Computed values

[DFT (PBEsol)] β-Si3N4(0001) with 6.0 NH2 and 6.0 NH per nm², band of the bend of NH bonded to Mo and Si (mixed with the Mo-N stretch of N bonded to C and Mo; one mode per cell) at the reacting site after the step N-H* + Mo(NtBu)2(NMe2)2 → N-Mo(NtBu)2(NMe2)* + HNMe2, 1.5 nm² cell (remark: not checked against measurements; the product may have lower forms; rough, from few k-points): infrared intensity (per cell, summed over both in-plane directions) = 35 km/mol
[r2SCAN molecular dynamics] Ir(111), with a quarter layer of O in fcc hollows (2×2), recoil ejection of IrO from the surface, IrO kicked as a unit along the outward surface normal, shared ligands included, bound by 9 Ir-Ir and 2 O-Ir bonds, Ir 1.22 Å below the topmost atom, 1.02 nm² supercell, T = 0 K, one 9.908 eV recoil trajectory: rise of the IrO (at 17.04 fs) = 0.500 Å, rise of the IrO (at 38.04 fs) = 1.06 Å, rise of the IrO (at 59.04 fs) = 1.54 Å, rise of the IrO (at 83.04 fs) = 2.00 Å, rise of the IrO (at 115.93 fs) = 2.54 Å, rise of the IrO (at 154.93 fs) = 3.03 Å
[HSE06 on r2SCAN geometries] amorphous In-Ga oxide (In:Ga = 2:1), O atom (bonded to 3 In and 1 Ga at 1.99 to 2.25 Å), defect-free, quenched sample 4 (remark: such values missed their lab check; a learned potential made the glass): quadrupole coupling C_Q of ¹⁷O = 2.68 MHz
[HSE06 on r2SCAN geometries] a-In–Ga–Zn–O with cation ratio In:Ga:Zn = 1:3:2, In atom (bonded to 5 O at 2.08 to 2.22 Å), no defects, quench #6 (remark: such values missed their lab check, which had only other elements; a learned potential made the glass): quadrupole coupling C_Q of ¹¹⁵In = -202 MHz
[hybrid DFT (HSE06)] In vacancy near the heterointerface of In0.5Ga0.5As grown pseudomorphically on InP(001), in InP, 3.7 Å from interface 1, bonded to 4 P atoms (remark: one site in one model; the defect moves or rebonds away from this site; not converged with the cell's size; this method missed its lab check): effective correlation energy U (charge 0) = 0.01 eV, effective correlation energy U (charge -1) = -0.25 eV, effective correlation energy U (charge -2) = 0.01 eV
[transition-state theory on RPBE//r2SCAN+rVV10] α-cristobalite SiO2(101) with 4.9 single silanols per nm², reaction O-Sn(tBu)(NMe2)2* + H2O → O-Sn(tBu)(NMe2)(OH)* + HNMe2 (co-reactant's ligand exchange; following O-H* + Sn(tBu)(NMe2)3 → O-Sn(tBu)(NMe2)2* + HNMe2; the grafted Sn is bonded to one O of the surface), 1.63 nm² cell (remark: r2SCAN+rVV10 missed its lab check on barriers): log10 of the rate of crossing the barrier in s⁻¹ (from the gas at 1 Torr, per free site, 100 °C) = -0.1, log10 of the rate of crossing the barrier in s⁻¹ (from the gas at 1 Torr, per free site, 200 °C) = 0.2, log10 of the rate of crossing the barrier in s⁻¹ (from the gas at 1 Torr, per free site, 300 °C) = 0.5, log10 of the rate of crossing the barrier in s⁻¹ (from the gas at 1 Torr, per free site, 400 °C) = 0.7, log10 of the rate constant of crossing the barrier in s⁻¹ (from the adsorbed state, 100 °C) = 7.1, log10 of the rate constant of crossing the barrier in s⁻¹ (from the adsorbed state, 200 °C) = 8.1
[transition-state theory on rev-vdW-DF2//r2SCAN+rVV10] Ge(100)(2×1) with two F atoms per dimer (one on each Ge), etch step (*Ge)2GeF2 + HCl(g) → (*Ge)GeClF2 + *GeH (HCl breaking the Ge-Ge back bond; once the site has reacted with 1 F2), cell area 1.28 nm² (remark: r2SCAN+rVV10 missed its lab check on barriers): log10 of the rate of crossing the barrier in s⁻¹ (from the gas at 1 Torr, per free site, 25 °C) = -16.9, log10 of the rate of crossing the barrier in s⁻¹ (from the gas at 1 Torr, per free site, 250 °C) = -8.5, log10 of the rate of crossing the barrier in s⁻¹ (from the gas at 1 Torr, per free site, 600 °C) = -4.0, log10 of the rate constant of crossing the barrier in s⁻¹ (from the adsorbed state, 25 °C) = -10.5, log10 of the rate constant of crossing the barrier in s⁻¹ (from the adsorbed state, 250 °C) = -0.6
[hybrid DFT (HSE06)] Si2CN4 (Aea2), W on Si's site (remark: spin-orbit coupling matters here, and is left out; less sure for a partly filled d or f shell; the host's gap may be too narrow): transition level above valence band (+2/+1) = 1.34 eV, transition level below conduction band (+2/+1) = 4.45 eV, transition level above valence band (+1/0) = 2.66 eV, transition level below conduction band (+1/0) = 3.12 eV
[harmonic transition-state theory on optB88-vdW//rev-vdW-DF2] reaction Ru(cymene)(chd)* → Ru(chd)* + cymene* on Ru(10-15) precovered with 5.9 NH per nm², 1.69 nm² cell, chd: 1,3-cyclohexadiene, cymene: p-cymene (remark: the same calculation in rev-vdW-DF2 missed its lab check on clean surfaces' barriers; the barrier may be far too high, as the path may not begin at the reactant's lowest pose; the layer rearranges into a higher form than its reference, and a lower one may exist; the search may have missed a lower arrangement of the layer; may be too fast, as any rise to the separated fragments isn't counted): log10 of the reaction probability per collision from the gas (300 °C, if the layer doesn't block it) = 0.0
[r2SCAN+rVV10] Br-covered Si(111) at 5.2 Br atoms/nm², starting from the clean (2×2) reconstruction with adatoms and rest atoms, 1.53 nm² supercell (remark: a rebuilt layer, which a real surface needn't reach; from a provisional projection): mean ICOHP of the intact back bonds to Si before the modification (surface Si bonded to 1 Br of the added atoms) = -4.93 eV, mean ICOHP of the intact back bonds to Si after the modification (surface Si bonded to 1 Br of the added atoms) = -5.10 eV
[hybrid DFT (HSE06)] interstitial H near the Al2O3/Si(001) interface, 0.1 Å into the Si from interface 1, the upper (001) face of Si against Al2O3, bonded to 1 O at charge +1, bonded to 1 Si at charge -1 (remark: one site in one model; this method missed its lab check): effective correlation energy U (charge 0) = 0.03 eV
[DFT (r2SCAN)] amorphous Ga-Zn oxide (Ga:Zn = 5:1), Ga atom (bonded to 5 O; 3.87 Å from the defect) at an O vacancy holding two H (charge +2; as one H on metal and a hydroxyl; the missing O was bonded to 3 Ga; nearest metals Ga at 1.6 Å, Ga at 2.6 Å, Ga at 3.0 Å, Ga at 3.3 Å and Ga at 3.3 Å) (remark: not checked against measurements; a learned potential made the glass; without the cell's charged background, about 0.2 eV higher per unit of positive charge; with the core hole its sign may differ): initial-state Ga 1s binding-energy shift (relative to its element's mean in the defect-free film) = 0.11 eV, initial-state Ga 1s binding-energy shift (relative to the same atom without the defect) = 0.07 eV
[HSE06 on r2SCAN geometries] amorphous In-Zn oxide (In:Zn = 5:1), In atom (neighbours O at 2.05, 2.08, 2.10, 2.12 and 2.17 Å; nearest metal Zn at 3.13 Å; 2.7 Å from the defect) at an O vacancy (charge +2; the missing O was bonded to 4 In; nearest metals In at 2.3 Å, In at 2.7 Å, In at 2.7 Å, In at 2.8 Å and In at 3.4 Å) (remark: such values missed their lab check, which had only other elements; a learned potential made the glass): quadrupole coupling C_Q of ¹¹⁵In = 273 MHz, field-gradient asymmetry η = 0.54
[r2SCAN ΔSCF] orthorhombic Hf0.5Zr0.5O2 between W(001) electrodes, added N atom (bonded to 1 W at 1.90 Å and 2 Zr at 2.11 Å; 1.8 Å into the orthorhombic Hf0.5Zr0.5O2 from the electrode's outer plane that the polarization points away from) at N on O's site (1.8 Å into the orthorhombic Hf0.5Zr0.5O2 from the electrode's outer plane that the polarization points away from) in a stack (remark: atoms' shifts narrowly missed their lab check; one small model of the interface; the oxide's binding energies are probably too high): core-level N 1s binding energy (from the Fermi level, calibrated to one measured line) = 396.09 eV
[ωB97M-V/SMD//B3LYP-D4] the aqueous cleavage of the Si-N bond of Si(NH2)(OH)2-NHSiH3 (a cluster model of silicon nitride) by HF with H3PO4, 3 further explicit waters, etchant at 1 mol/L, its parts already together, associative path (remark: this method missed its lab check; no saddle was found, so a constrained structure stands in for it): electronic energy of the sixth transition state relative to the separated reactants (Si-N breaks) = -104.4 kJ/mol
[r2SCAN+rVV10] stibnite (Sb2S3), Nb dopant on a Sb site (Nb(Sb)), at the 4c position, 5 × S at ⟨d⟩ = 2.70 Å (remark: the spin is unsure): local moment on the Nb atom (charge 0, in its PAW sphere) = 1.25 μB, local moment on the Nb atom (charge -2, in its PAW sphere) = 1.25 μB, local moment on the Nb atom (charge -4, in its PAW sphere) = 1.24 μB
[r2SCAN on r2SCAN+rVV10 geometries] BPSG (Si28B6P4O75 model, Si:B:P = 14:3:2), reaction P=O + H2 → P(H)-OH of one molecule with one P=O bond, arithmetic mean across 3 typical bonds (remark: the same calculation in r2SCAN+rVV10 missed its lab check on reaction energies; the glass is a bond-switching model): reaction energy (from the free gas and the empty glass, negative if favourable) = 0.76 eV
[harmonic transition-state theory on RPBE//rev-vdW-DF2] reaction MoO2Br2* + SiI3* → MoO2Br* + SiBrI3* on Si-terminated hexagonal MoSi2(10-11) (remark: the surface itself rearranges; an adsorbate has partly split; close to its periodic image, so may depend on the cell's size; further bonds break past the saddle): log10 of the forward rate constant in s⁻¹ (200 °C, per site at unit coverages) = 0.2, log10 of the forward rate constant in s⁻¹ (300 °C, per site at unit coverages) = 2.3, log10 of the forward rate constant in s⁻¹ (400 °C, per site at unit coverages) = 3.8
[DFT (r2SCAN)] amorphous In-Zn oxide (In:Zn = 2:1), O atom (bonded to 2 In and 2 Zn at 1.95 to 2.29 Å), defect-free, quenched sample 4 (remark: such values missed their lab check; a learned potential made the glass): quadrupole coupling C_Q of ¹⁷O = 1.53 MHz, field-gradient asymmetry η = 0.77
[LC-ωPBE-D3(BJ)/SMD//B3LYP-D4] the aqueous oxidation of the Si-Ge bond of Si(GeH3)(OH)2-GeH3 (a cluster model of SiGe) by H2O2, no further explicit waters, etchant at 1 mol/L, one-step oxidation (remark: this method missed its lab check; ωB97M-V's barriers for Ge and SiGe are far above those from measured etch rates): Gibbs energy barrier at 25 °C (largest rise from the reactants or any minimum reached first) = 159.8 kJ/mol, log10 of the Eyring rate per bond in s⁻¹ (25 °C, 1 mol/L of etchant) = -15.2
[r2SCAN+rVV10] wurtzite ZnO with 25% Cd on the cation sublattice, (0001) epitaxial film, 0% biaxial strain, alloy modeled by one Zn36Cd12O48 SQS: density = 6.112 g/cm³, effective polar phonon frequency (perpendicular to c) = 387 cm-1, effective polar phonon frequency (along c) = 359 cm-1
[ωB97X-D3(BJ)] transition state of the gas-phase protolysis TiCpCl3 + HI → TiCpCl2I + HCl, on the singlet potential energy surface: H-Cl distance (forming bond) = 1.68 Å, H-Cl Mayer bond order (forming bond) = 0.31
[r2SCAN ΔSCF on r2SCAN+rVV10 geometries] clean (111)-oriented Cu2O surface, O atom (in CH3O3S; bonded to S; one of 2 alike) of reacted MeSO3H (split into CH3O3S (on Cu) and H (on O)), 0.81 nm⁻² coverage (remark: its lab check passed, but had no case like this; another termination may be more stable; the surface is metastable, as it has a lower form; includes a rearrangement of the slab; other products may be lower): core-level O 1s binding energy (from the vacuum level of the adsorbate-free surface, calibrated to one measured line) = 536.67 eV, core-level O 1s binding-energy shift (relative to the substrate's own line) = 0.94 eV, initial-state part of the O 1s shift (relative to the substrate's own line) = -0.95 eV, final-state (screening) part of the O 1s shift (relative to the substrate's own line) = 1.89 eV
[rev-vdW-DF2] splitting of surface-bound Si2H6 into adsorbed SiH3SiH2 and one hydrogen adatom on the silicon-terminated (112) face of tetragonal WSi2 precovered with 6.4 bromine atoms per square nanometer, supercell area of 1.24 nm² (remark: this method missed its lab check on clean surfaces' barriers; the layer has a lower arrangement that the search missed; the saddle has no imaginary mode on a rigid slab; the surface itself rearranges; the saddle is mainly another motion than the bond's breaking): energy of the transition state relative to the gas-phase reactant = 0.71 eV, energy of the transition state less that on the clean surface, both relative to the gas = 0.82 eV
[scalar-relativistic r2SCAN] neutral Os atom interacting with a neutral Hg atom in vacuum, lowest electronic state found, unrestricted calculation: net number of unpaired spins (0.45 Å apart) = 2, net number of unpaired spins (0.5 Å apart) = 0.00, net number of unpaired spins (0.8 Å apart) = 2, net number of unpaired spins (0.9 Å apart) = 2, net number of unpaired spins (1 Å apart) = 2, net number of unpaired spins (1.1 Å apart) = 2
[r2SCAN with HSE06 band edges] hexagonal La2O3 (P-3m1), interstitial Ta, in the growth that favours it most, with chemical potentials relative to the elements of 0 eV for Ta (remark: a lower state may be missing; not checked against measurements): formation energy with Fermi level at valence band top (charge 0) = 5.56 eV, formation energy with Fermi level at valence band top (charge -1) = 10.15 eV
[LDA on r2SCAN+rVV10 geometries] ferroelectric Pca2_1 ZrO2(001) film sandwiched between Mo(110) electrodes under short-circuit conditions, 8 cation monolayers, bcc Mo strained onto the film, atomically abrupt single-domain film, P referred to the centrosymmetric cubic fluorite structure, at the upper interface 1/2 O removed and 1/2 F added per outermost cation, P pointing to the upper interface (remark: the same calculation in HSE06 missed its lab check): electron barrier (interface that the polarization points away from) = 1.18 eV, electron barrier (interface that the polarization points toward) = 1.33 eV, hole barrier (interface that the polarization points away from) = 2.62 eV, hole barrier (interface that the polarization points toward) = 2.47 eV
[hybrid DFT (HSE06)] 4H-SiC, S-F pair (S(C)–F(i)), 4H polytype, charge 0, spin 1/2, on the hexagonal site of C, about Cs symmetry, nucleus: Si with 4 C at 1.88 to 1.92 Å, 5.79 Å from the atom with the most spin (remark: probably depends on the cell's size): net spin on the atom (in its Voronoi cell) = 0.009 electrons, net s spin on the atom (in its PAW sphere) = 0.003 electrons, net p spin on the atom (in its PAW sphere) = 0.002 electrons, net d spin on the atom (in its PAW sphere) = 0.001 electrons
[DFT (LDA)] double-layer MoSi2N4 with no interlayer rotation and AbBcBbA BcCaCcB stacking order, under +4% biaxial strain, stacking listed bottom to top, anions in uppercase (remark: not checked against measurements): valence band maximum relative to the vacuum above = -5.029 eV, conduction band minimum relative to the vacuum above = -4.335 eV
[HSE06 on r2SCAN geometries] amorphous Ga2O3, Ga atom (bonded to 4 O at 1.83 to 1.88 Å) (the higher in coupling of 2 such), defect-free, quenched sample 5 (remark: such values missed their lab check; a learned potential made the glass): quadrupole coupling C_Q of ⁷¹Ga = 12.2 MHz
[DFT (r2SCAN)] diffusion of gallium in bulk rhodium (remark: this method missed its lab check): activation energy including any defect formation = 3.37 eV
[RPBE ΔSCF on r2SCAN+rVV10 geometries] distorted form of the adsorbate-free c-TaN(100) surface, C atom (bonded to H and 2 C; one of 2 alike) of intact adsorbed pyrrole, 0.65 nm⁻² coverage (remark: its lab check passed, but had no case like this; the thin slab distorts; the surface is metastable, as it has a lower form; the slab is probably too thin, so it may be 0.4 eV off): core-level C 1s binding energy (from the Fermi level, calibrated to one measured line) = 284.59 eV